ZrCp(NMe2)3 adsorbed on fluorinated rutile SnO2(110), with 4.7 terminal F and 4.7 bridging F per nm², coverage 0.78 per nm², intact by r2SCAN+rVV10 (remark: the gap nearly closes, so it's sensitive to the cell and method; a lower structure may have been missed; at best metastable, as a reacted form is lower in r2SCAN+rVV10) => net Bader charge on the adsorbate 1.31 e, vacuum level shift on adsorption -3.75 eV, magnitude of the adsorbate's Hirshfeld spin moment 1.39 μB
amorphous InGaZnO_x (In/Ga/Zn molar ratio 1/1/4), Ga atom (bonded to 4 O at 1.83 to 1.90 Å), defect-free, quenched sample 6 by HSE06 on r2SCAN geometries (remark: such values missed their lab check; a learned potential made the glass) => quadrupole coupling C_Q of ⁷¹Ga 11.8 MHz
zinc blende gallium(III) arsenide (F-43m), vacancy–Be defect pair (v_Ga–Be_Ga), net spin 3 μB at charge -1 and 2 μB at charge -2, in a metastable form at charge -1 by r2SCAN + one-dimensional multiphonon theory with HSE06 coupling (remark: the spin is unsure; the pair isn't bound at some charges; from an extrapolated curve; near or past the s-wave limit, so it only shows fast capture; such values missed their lab check badly, and real capture can be far faster) => direct multiphonon capture cross-section at 300 K (hole capture at charge -2) 4e-13 cm²
gallium vacancy near the interface of Al2O3 with the As-terminated (001) surface of In0.5Ga0.5As, 5.4 Å into the In0.5Ga0.5As from interface 1, the upper As-terminated (001) face of In0.5Ga0.5As against Al2O3, at a site bonded to 4 As by HSE06 (remark: one site in one model) => net spin moment (charge state -2) 1 μB, shortest distance across the vacancy, As-As (charge state -2) 3.46 Å, largest Hirshfeld spin of one atom, on As (charge state -2) 0.51 μB
amorphous In-Ga-Zn oxide (In:Ga:Zn = 3:2:1), O atom (neighbours Zn at 1.94 Å (which has 4 O), Zn at 1.95 Å (4 O), In at 2.15 Å (4 O), In at 2.46 Å (6 O); 2.62 Å from the defect) at an O vacancy holding one H (charge -1; as H on metal; the missing O was bonded to 1 In, 1 Ga and 1 Zn; nearest metals Zn at 1.9 Å, Ga at 1.9 Å, In at 2.2 Å, Ga at 3.2 Å and In at 3.7 Å) by HSE06 on r2SCAN geometries (remark: such values missed their lab check; a learned potential made the glass; metals trap two of the electrons, and in HSE06 such forms are almost never as stable as charge +1) => quadrupole coupling C_Q of ¹⁷O 3.28 MHz, field-gradient asymmetry η 0.23
the aqueous cleavage of the In-As bond of In(OH)2(H2O)-AsH2 (a cluster model of InAs) by OH⁻, no further explicit waters, etchant at 1 mol/L, hydrolysis by DLPNO-CCSD(T)/CBS//B3LYP-D4 plus ωB97M-V/SMD solvation (remark: this method missed its lab check; includes the metal's uptake of water; the metal may hold too few waters; with so few waters the separated reactants lie too high, so the etchant seems too reactive) => Gibbs energy of the reactant complex relative to the separated reactants (25 °C) -76.6 kJ/mol, Gibbs energy of the first transition state relative to the separated reactants (In-O forms and In-As breaks, 25 °C) 30.4 kJ/mol, Gibbs energy of the intermediate relative to the separated reactants (with the bond broken and no new group other than water on the metal, 25 °C) 27.0 kJ/mol, Gibbs energy of the second transition state relative to the separated reactants (H transfer, 25 °C) 29.1 kJ/mol, Gibbs energy of the product complex relative to the separated reactants (25 °C) -35.7 kJ/mol
the transition state of the gas-phase protolysis NbCp(CO)4 + CH3OH → Nb(CH3O)(CO)4 + CpH, singlet path by ωB97X-D3(BJ) => magnitude of the imaginary frequency 995 cm-1, total Hirshfeld charge on the first reactant's atoms 0.06 e
Al/Al(111), single adatom at a B-type step with alternating Al and Ag edge atoms by transition-state theory on RPBE with r2SCAN+rVV10's prefactor (remark: the same calculation in r2SCAN+rVV10 missed its lab check on barriers; the adatom is metastable, as it's lower once it enters or rearranges the surface; the added element's arrangement is assumed) => rate per path of hopping on the terrace (25 °C) 1.8e+10 s⁻¹, rate per path of hopping on the terrace (100 °C) 4.6e+10 s⁻¹
GaN (P63mc) with Pb on 2.78% of the Ga sites (1.2×10²¹ cm⁻³), periodic array of neutral dopants, at the undoped r2SCAN lattice, site symmetry 3m by r2SCAN (remark: not checked against measurements) => mean nearest-neighbor distance of Pb 2.223 Å, shortest nearest-neighbor distance of Pb 2.212 Å, longest nearest-neighbor distance of Pb 2.257 Å, displacement of Pb from the lattice site 0.04 Å, magnetic moment per dopant 0.93 μB, mean nearest-neighbor distance of the replaced atom in the undoped host 1.948 Å
tetragonal STO, Ti-site Ag (Ag_Ti), charge 0, spin 1/2, about C1 symmetry, nucleus: Ti with 6 O at 1.87 to 2.05 Å, 3.96 Å from the atom with the most spin, mean of 2 alike by PBEsol on HSE06 geometries (remark: not checked against measurements; this charge is never the stable one; some of the distortion may be the host's own) => quadrupole coupling eQVzz/h of ⁴⁷Ti -20.0 MHz
fluorinated monoclinic ZrO2(-111), with 18.0 F per nm², reaction Zr(OH)2* + F* + H2O(g) → Zr(OH)3* + HF(g) at a top Zr atom (originally bonded to 6 F; already out on the surface, 6.4 Å from its lattice site), in a rebuilt form of the surface, 1.33 nm² cell by ωB97M-V//r2SCAN+rVV10 (remark: not checked against measurements; a state may be metastable; includes a rearrangement of the surface; the surface has many rebuilt forms, and lower ones may exist; the surface is metastable, as it has a lower form) => reaction energy of the ligand's uptake 0.27 eV
bare Cu(100), S atom (bonded to 2 H, and to Cu of the surface) of intact adsorbed H2S, coverage 0.99 per nm² by r2SCAN ΔSCF on r2SCAN+rVV10 geometries => core-level S 2p3/2 binding energy (from the Fermi level, calibrated to one measured line) 164.16 eV
monoclinic zirconium dioxide (P21/c), Ti–Si defect pair (Ti_Zr–Si_Zr), charge 0, atom: Si with 4 O at 1.64 to 1.71 Å and 1 Ti at 2.87 Å, part of the defect by r2SCAN ΔSCF (remark: such values missed their lab check; the frozen core may make Si's shifts 10 to 20% too large) => core-level Si 2p binding-energy shift (relative to Si on Zr's site at charge 0) -0.09 eV, initial-state part of the Si 2p shift (relative to Si on Zr's site at charge 0) -0.07 eV, final-state (screening) part of the Si 2p shift (relative to Si on Zr's site at charge 0) -0.02 eV
[TiCl(OH)2(H2O)3] in aqueous solution, octahedral, doublet by ωB97M-V/SMD//B3LYP-D4 with no outer waters => intrinsic atomic orbital charge on Ti 1.29 e, intrinsic atomic orbital charge on the Cl ligand -0.71 e, mean intrinsic atomic orbital charge per water ligand 0.15 e, mean intrinsic atomic orbital charge per hydroxide ligand -0.52 e, intrinsic atomic orbital charge on the most positive H 0.434 e, spin population on Ti 0.98
aqueous [Co(C3H4N2)2(OH)(H2O)2]⁺, trigonal bipyramidal, quartet, ligand bound by 2 ring N, protonated at ring N ×2; ligand, in any protonation state: imidazole by B3LYP-D4/C-PCM with 12 explicit outer waters => mean bond length from Co to the ligand's ring N 2.042 Å, mean bond length from Co to hydroxide 1.964 Å, mean bond length from Co to water 2.229 Å, number of hydrogen bonds donated to the outer waters 5, number of hydrogen bonds accepted from the outer waters 3
Hf-alloyed BaZrO3 perovskite with 6 Hf on the Zr sublattice per 8 formula units, one quasi-random cell, stress-free, space group P4/mmm by r2SCAN+rVV10 (remark: not checked against measurements) => largest displacement of O from its ideal site 0.01 Å
alpha-cristobalite SiO2 (101) surface carrying 4.9 × 10¹⁴ single silanols/cm², band of the Hf-O stretch of O bonded to Hf and O (mixed with the bend of OH bonded to Hf and Si; 2 modes per cell) at the reacting site after the step O-HfCl3* + H2O2 → O-HfCl2(OOH)* + HCl (earlier: HfCl4 binds at O-H and loses Cl as HCl), 1.6 nm² cell by r2SCAN+rVV10 (remark: not checked against measurements; the product may have lower forms; less sure, as it couples to atoms that were held) => infrared intensity (per cell, field normal to the surface) 3.2 km/mol
MgZnSe2 (P-4m2), Mg-site C (C_Mg), an ordered alloy by HSE06 => distance from the C atom to its nearest neighbour, Se (charge -1) 1.73 Å, displacement of the C atom from the lattice site (charge -1) 2.91 Å, distance from the C atom to its nearest neighbour, Se (charge -2) 1.81 Å, displacement of the C atom from the lattice site (charge -2) 3.00 Å
Cu(acac)2* → Cu(acac)* + acac* on CH3CH(CH2)CH3-modified Al-terminated θ-CuAl2(001) (CH3CH(CH2)CH3 coverage 1.6 nm⁻²), 1.83 nm² cell, acac: acetylacetonate by r2SCAN+rVV10//rev-vdW-DF2 (remark: the same calculation in rev-vdW-DF2 missed its lab check on clean surfaces' barriers; the surface itself rearranges; counts from the reactant's rearranged layer; the clean surface's value is doubtful; it binds differently on the clean surface) => energy of the transition state less that on the clean surface, both relative to the gas -0.79 eV
amorphous InGaZnO_x (In/Ga/Zn molar ratio 5/1/3), In atom (bonded to 5 O; 2.68 Å from the defect) at interstitial H (charge -1; as H on metal; nearest metals Zn at 1.7 Å, In at 1.9 Å, In at 2.7 Å, In at 3.3 Å and Ga at 3.3 Å) by HSE06 on r2SCAN geometries (remark: such values missed their lab check, which had only other elements; a learned potential made the glass; usually not the lowest form at this charge) => quadrupole coupling C_Q of ¹¹⁵In 280 MHz
clean Ni(111), ordered monolayer of the phosphonic acid C10H6F17O3P (R-PO(OH)2 → RPO3H* + ½ H2, R = 1H,1H,2H,2H-perfluorodecyl) by r2SCAN+rVV10 on rev-vdW-DF2 geometries (remark: this kind of calculation missed its lab check) => packing density with the lowest energy per molecule (out of 2.4, 2.75 and 3.21) 3.21 molecules/nm²
amorphous InGaZnO_x (In/Ga/Zn molar ratio 5/1/6), O atom (bonded to 4 Zn; 3.09 Å from the defect) at interstitial H (charge +1; as a hydroxyl; nearest metals Zn at 2.4 Å, Ga at 2.6 Å, Zn at 2.6 Å, Zn at 2.7 Å and In at 2.8 Å) by r2SCAN (remark: such values missed their lab check; a learned potential made the glass) => quadrupole coupling C_Q of ¹⁷O 0.80 MHz, field-gradient asymmetry η 0.75
N on Ge's site near the interface of pseudomorphic Si0.5Ge0.5 on Si(001), 3.1 Å into the Si0.5Ge0.5 from interface 1 by HSE06 (remark: one site in one model; this method missed its lab check) => transition level above valence band of Si0.5Ge0.5 (+1/0) 0.01 eV, transition level above valence band of Si0.5Ge0.5 (0/-1) 0.32 eV
cobalt monosilicide (P213), H interstitial migration, no tunneling by r2SCAN + harmonic transition-state theory (remark: not checked against measurements; one hop wasn't confirmed by a DFT saddle, so a barrier may be higher) => log10 of the diffusivity in m²/s (100 °C) -19.1, log10 of the diffusivity in m²/s (400 °C) -13.2, log10 of the diffusivity in m²/s (800 °C) -10.4, activation energy of diffusion (Arrhenius slope at 400 °C) 0.99 eV, log10 of the diffusion prefactor D0 in m²/s (400 °C) -5.8